Calculated properties

NSeSn2Sr6 (Fm-3m) by r2SCAN+rVV10 → elastic constant (C11) 82.5 GPa, elastic constant (C12) 18.3 GPa, elastic constant (C44) 20.3 GPa
GaZnZr4 (P4/mcc) by r2SCAN → shear modulus 34.0 GPa, Young's modulus 92.3 GPa, Poisson ratio 0.36, density 6.84 g/cm³, hydrostatic bulk modulus 106 GPa, universal anisotropy index 2.3